Computed values

compound & symmetry & case & theory & remark & result \\
\hline
a-In–Ga–Zn–O with cation ratio In:Ga:Zn = 2:1:3 & - & O atom (bonded to 3 In and 1 Zn at 2.01 to 2.36 Å), pristine, quenched model 1 & LAK on r²SCAN geometries & such values missed their lab check; a learned potential made the glass & C_Q(¹⁷O) 1.83 MHz \\
gas-phase reaction MoO(NMe2)4 → Mo(O)H(NMe2)3 + MeN=CH2 & - & - & CCSD(T)//PBE0-D3(BJ) & not checked against measurements & reaction enthalpy at 298 K 110.1 kJ/mol \\
a-In–Ga–Zn–O with cation ratio In:Ga:Zn = 1:1:2 & - & Ga atom (with a share of the trapped electrons; neighbours O at 1.83, 1.92 and 1.92 Å; nearest metal Zn at 2.57 Å; 4.31 Å from the defect) at interstitial H (charge -1; as a hydroxyl; nearest metals Zn at 2.4 Å, Zn at 2.5 Å, In at 2.7 Å, Zn at 2.8 Å and Zn at 3.3 Å) & DFT-r2SCAN & not checked against measurements; a learned potential made the glass; metals trap two of the electrons, and in HSE06 such forms are almost never as stable as charge +1; includes a lasting rearrangement of the glass; without the cell's charged background, about 0.2 eV higher per unit of positive charge; with the core hole its sign may differ & Ga 1s BE shift (initial state only) vs. mean Ga BE of the defect-free film 0.04 eV; initial-state Ga 1s core-level binding energy shift relative to the same atom in the defect-free structure 0.12 eV \\
surface reaction Ir(CH$_2$CHCH$_2$)$_3$* + O* ⟶ Ir(CH$_2$CHCH$_2$)$_2$(CH$_2$CHCH)* + OH* on the Ir(211) slab & - & - & rev-vdW-DF2 & - & breaking C-H bond distance at the TS 1.43 Å; hydrogen-oxygen distance in the activated complex (bond being formed) 1.23 Å; TS imaginary mode frequency with a frozen slab (absolute value) 1574 cm⁻¹; Bader charge on the adsorbate in the transition state (net) -0.79 e; zero-point vibrational energy correction to the forward reaction barrier -0.08 eV \\
gas-phase reaction AlI3 + H2S → AlI2(SH) + HI & - & - & r²SCAN-D4//PBE0-D3(BJ) & not checked against measurements & reaction enthalpy at 298 K 29.7 kJ/mol \\
cubic Y2O3 & Ia-3 & Ti migration by the vacancy mechanism, path: the lowest for long-range travel, on Y's site, paired with a vacancy of Y, charge -2 & DFT-PBEsol & not checked against measurements & activation energy for migration 2.63 eV \\
reaction Ru(CH2CHCH2)2(cod)* → Ru(CH2CHCH2)(CH2CCH2)(cod)* + H* on Ru(0001) & - & cod: 1,5-cyclooctadiene & harmonic transition-state theory on optB88-vdW//rev-vdW-DF2 & the same calculation in rev-vdW-DF2 missed its lab check on barriers; a bond is so stretched that an adsorbate may be little more than its pieces; it probably has a faster way to split & lg(k$_{rev}$/s⁻¹) at 300 °C, site-normalised, unit coverages -6.2 \\
Si-N cleavage reaction in the SiN_x wet etch by aqueous HCl (model cluster SiF$_3$-N(SiH$_3$)$_2$) & - & explicit solvation by 3 extra waters, 1 molar etchant in preassociated form, associative channel & DLPNO-CCSD(T)/CBS//B3LYP-D4 plus ωB97M-V/SMD solvation & this method missed its lab check & relative Gibbs energy of the pre-reactive complex (25 °C, separated reactants as zero) 32.7 kJ/mol; activation free energy from the separated reactants to the first transition state (Si–O bond formation) at 25 °C 52.9 kJ/mol; G(first intermediate, adduct) − G(separated reactants) at 25 °C 43.3 kJ/mol; relative free energy of the second transition structure (H transfer) at 25 °C, with the sum of the isolated reactants set to zero 55.1 kJ/mol; free energy of intermediate 2 (an adduct) with respect to the isolated reactants at 25 °C 51.2 kJ/mol; ΔG(separated reactants → H-transfer TS3) at 25 °C 60.5 kJ/mol \\